Calculated properties

Crystal, Symmetry, System, Functional, Remark, Ionization potential [eV]
Li2PbGeSe4, I-42m, "(100) surface, 10.3 Å film", revTPSS, -, 5.90
HfZrS₂Se₂, Cm, "two-dimensional (2D) nanosheet, 1 layer", HSE06+D3, -, 6.44
WMo3Se4Te4, -, "neutral Te vacancy (site 2 of 4) in a sheet, 72-atom cell", DFT-r2SCAN, doubtful, 5.66
(010)-oriented Ag₂HgGeSe₃Te surface, Cm, 4.2 Å film, MS0, -, 5.81